TaWSe4 [#10]
functional: rev-vdW-DF2
volume: 21 Å³ per atom